{"compound": "H interstitial in amorphous In-Sn-O (In:Sn = 5:1)", "system": "155-atom sample no. 4, Fermi level at the conduction band minimum, against ½H2", "method": "DFT-r2SCAN", "remark": "a learned potential made the glass; the activation energy is too high, to judge by measurements on In-Ga-Zn oxides", "lowest formation energy plus long-range migration barrier (charge +1) [eV]": -0.48}
{"compound": "H interstitial in amorphous In-Ga-Zn-O (In:Ga:Zn = 3:1:1)", "system": "168-atom sample no. 2, Fermi level at the conduction band minimum, against ½H2", "method": "HSE06 (relaxed in HSE06)", "remark": "a learned potential made the glass; the activation energy is too high, to judge by measurements", "lowest formation energy plus long-range migration barrier (charge +1) [eV]": -0.01}
{"compound": "H interstitial in amorphous In-Ti-O (In:Ti = 5:1)", "system": "mean over samples, Fermi level at the conduction band minimum, against ½H2", "method": "DFT-HSE06", "remark": "a learned potential made the glass; the activation energy is too high, to judge by measurements on In-Ga-Zn oxides", "lowest formation energy plus long-range migration barrier (charge +1) [eV]": 0.25}
{"compound": "interstitial H in amorphous InGaZnO4", "system": "168-atom sample no. 5, Fermi level at the conduction band minimum, against ½H2", "method": "DD-PBE0", "remark": "a learned potential made the glass; the activation energy is too high, to judge by measurements", "lowest formation energy plus long-range migration barrier (charge +1) [eV]": 0.63}